DFT results

When YAl(BO3)2 in R-3 is calculated with AFQMC on the volume (with the RPA's size correction), the equilibrium volume V_0 from auxiliary-field QMC is 9.75 A^3/atom, the auxiliary-field quantum Monte Carlo correction to the volume is 0.1 % and the AFQMC bulk modulus is 176 GPa.

We ran AFQMC on the volume (with the RPA's size correction) on KBa4B3N6 in Im-3m and found that its equilibrium volume V_0 from auxiliary-field QMC is 18.46 A^3/atom, its auxiliary-field quantum Monte Carlo correction to the volume is -0.9 % and its AFQMC bulk modulus is 67 GPa.